First-principles data

compound; system; method; remark; ΔE_vac vs. the unmodified surface (referenced to the potential deep in the slab) [eV]
hydroxylated m-ZrO2(-111) (4.5 bridging OH nm⁻²) after exchange of 0.8 OH nm⁻² for Br; 1.33 nm² cell; rev-vdW-DF2//r2SCAN+rVV10; -; 0.37
restructured clean m-HfO2(001) after substituting 2 Cl for each of 2.8 O atoms per nm²; 1.05 nm² cell; rev-vdW-DF2//r2SCAN+rVV10; a rebuilt layer, which a real surface needn't reach; 0.08
originally adsorbate-free Ge(100) with buckled dimer rows in p(2×2) order, with 4.7 Br nm⁻² added by adsorption; 1.28 nm² cell; HSE06//r2SCAN+rVV10; r2SCAN+rVV10 missed its lab check on level shifts; 1.09
initially bare β-Si3N4(10-10), after replacing 0.8 N per nm² by 3 Cl each; 1.32 nm² cell; HSE06//r2SCAN+rVV10; a rebuilt layer, which a real surface needn't reach; -0.05
OH-terminated amorphous Al2O3 (restructured, HF uptake of 1.8 molecules nm⁻²); 1.11 nm² cell; r2SCAN+rVV10; "a rebuilt layer, which a real surface needn't reach; one patch of a glass that a learned potential made"; -0.04
initially bare Si0.5Ge0.5(100), with buckled dimers (p(2×2)), after adsorbing 1.6 Br per nm²; 1.23 nm² cell; HSE06//r2SCAN+rVV10; "one random arrangement of the alloy; r2SCAN+rVV10 missed its lab check on level shifts"; 0.38
initially bare α-quartz SiO2(0001), closed by siloxane bridges, after adsorbing 3.5 HCl per nm²; 1.44 nm² cell; rev-vdW-DF2//r2SCAN+rVV10; a rebuilt layer, which a real surface needn't reach; -0.50
initially bare GaN(10-10), after replacing 1.0 N per nm² by 3 Cl each; 0.99 nm² cell; HSE06//r2SCAN+rVV10; -; 1.29